Calculated properties

Be-doped rock-salt MgO (1 Be replacing Mg in 16 formula units), coherent (001) layer, biaxial misfit strain um = +1%, Cm phase, pseudo-cubic axes ordered a ≤ b; r2SCAN+rVV10 (remark: this method missed its lab check; r2SCAN+rVV10 missed a lab check of how strain shifts anatase's soft mode); relative contribution of the soft mode to the lattice dielectric constant along a: 0.11; soft-mode fraction of the ionic dielectric constant along b: 0.11; soft-mode fraction of the ionic dielectric constant along c: 0.19